Calculated properties

intermetallic LaY3Hf3 (Amm2, orthorhombic) was studied in GGA-PBEsol, where its density of states within about 0.4 eV of the Fermi level equals 1.399 states/eV per atom and its energy of mixing from Y4Hf3 and La4Hf3 in the I4/mmm structure equals 5.199 meV/atom.

The (110) facet of intermetallic WCo3Al2 (P4/mmm, tetragonal) (7.7 Å thick) was studied in EAM (force field), where its surface energy equals 1.77 J/m².

The (0001) facet of intermetallic AgCu8 (R-3, rhombohedral) (12.5 Å thick) was studied in BLYP (remark: doubtful: it includes the strain energy of another functional's geometry), where its surface energy equals 1.19 J/m².

Within PET-MAD-S 1.6 (machine-learned potential), Y2AuCuSi2 (yttrium gold copper silicide) (P-6m2, hexagonal) is found to have an energy of formation of -0.82 eV per atom.

Within HISS+SOC, the (11-20) surface of CdZn3S2Te2 (P3m1) (8.3 Å film) is found to have a computed band gap of 2.74 eV.

Heusler InAu2Pr was studied in HSE06 hybrid DFT, where its net moment equals 0.52 μB per atom.

Ca2MnI6 (calcium manganese iodide) (R-3, rhombohedral) was studied in PBEsol+DMFT, where its largest lasting moment of a d shell in the paramagnet equals 4.874 μB and its largest instantaneous moment of a d shell equals 4.887 μB.

Within mBEEF, Mg_Ti^{0} in MgTi2C (magnesium titanium carbide) (R-3m, rhombohedral) (pure-element reservoirs, 28-atom supercell) (remark: doubtful: it includes the strain energy of another functional's geometry) is found to have a defect formation energy of 1.66 eV.

intermetallic Ti5NbCo4 (P4/mmm, tetragonal) was studied in r2SCAN meta-GGA, where its density of states within about 0.2 eV of the Fermi level equals 0.691 states/eV per atom, its spin polarisation near the Fermi level equals 37.34 % and its largest spin moment on one atom equals 1.402 μB.

N substituting for O (5-fold site) in Ca6TiO8 (Fm-3m) (12.5% N) was studied in vdW-DF-C09 (remark: doubtful: the cells may be in different spin or electronic states, so their differences needn't come from the stated change), where its computed widest gap near the Fermi level equals 2.410 eV and its computed gap between filled and empty levels equals 0.000 eV.

Within GGA-PBEsol, the (001) facet of U2RhC2 (uranium rhodium carbide) (I4/mmm, tetragonal) (6.2 Å thick) is found to have a density of states within about 0.2 eV of the Fermi level of 1.807 states/eV per atom, a spin polarisation near the Fermi level of 65.49 % and a largest spin moment on one atom of 0.962 μB.

Within r2SCAN meta-GGA, a (11-20)-oriented slab of ditungsten carbide (W2C) (approximately 10 Å thick, with Nb on the outermost W sites) is found to have a work function of 3.34 eV.

Within PBEsol+DMFT, the (010) facet of WCrO4 (tungsten chromium oxide) (Cmmm, orthorhombic) (6.7 Å thick) (remark: not the ground state) is found to have a computed band gap of 0.90 eV.

Cd2Cu3Si (P63/mmc) was studied in HSE06 hybrid DFT, where its computed band gap equals 0.00 eV.

Within r2SCAN meta-GGA, Ge substituting for Si in MgLaRhSi2 (I-4m2) (1 in 10) is found to have a substitution energy of -0.03 eV.

Within HSE06 hybrid DFT, Te_Br^{0} in a sheet of RhTeBr (periodic cell with 36 atoms) is found to have a computed widest gap near the Fermi level of 0.499 eV and a computed gap between filled and empty levels of 0.000 eV.